Formula & Symmetry & System & Method & Remark & ⁹¹Zr isotropic hyperfine coupling constant [MHz] \\
\hline
monoclinic ZrO2 & P21/c & Sc on Zr's site next to Y on Zr's site, charge -1, spin 1/2, about C1 symmetry, nucleus: Zr with 7 O at 2.06 to 2.19 Å, 2.18 Å from the atom with the most spin & r²SCAN on HSE06 geometries & this charge is never the stable one; the isotropic part is numerically unsure by about 3 MHz; the isotropic part lacks core polarization; in a test radical the isotropic part was over 25% off the all-electron value & 9.99 \\